Computed values

* Pt₅In₃ (space group Pbam): GAM DOS within ~0.4 eV of E_F 0.360 states/eV per atom
* Fe3Co7Pd2 (space group Pmmm), neutral H interstitial, 36-atom cell: r2SCAN DOS within ~0.4 eV of E_F 0.718 states/eV per atom, near-E_F spin polarization -64.15 %, M_tot per cell 65.9 μ_B
* TaNbN2 (space group P321), As substituting for N (next to 2 Nb and 3 Ta), 1 in 18: LDA DOS within ~0.4 eV of E_F 0.170 states/eV per atom
* ScAgGa (space group Immm): PBEsol E_form -0.5 eV per atom